We ran r2SCAN on the (101) surface of PtZn3 in I4/mmm and found that its surface energy is 1.37 J/m2.